First-principles data

formula  space group  functional  volume [Å³/atom]
CdTiPAs  R3m  DFT (LDA)  23.5